Calculated properties

| Crystal | Space group | Method | Result |
|---|---|---|---|
| Ba12Pt2Ag5 | C2/m, monoclinic | r2SCAN | volume 45.4 A^3/atom |
| PrRhSi2 | Cmcm, orthorhombic | r2SCAN | interband contribution to ε2 at 3 eV 11; interband contribution to ε2 at 5 eV 8.4 |
| weberite-type Y3TaO7 | C2221, orthorhombic | r2SCAN | me* 1.60 m0 |
| Y6PaO12 | R-3, rhombohedral | r2SCAN | Y 4d orbital occupancy per atom 1.2; DOS-weighted average of E − EF over occupied Y 4d states -2.19 eV; Pa 6d orbital occupancy per atom 1.6; DOS-weighted average of E − EF over occupied Pa 6d states -3.03 eV; Pa 5f orbital occupancy per atom 1.5; DOS-weighted average of E − EF over occupied Pa 5f states -1.58 eV |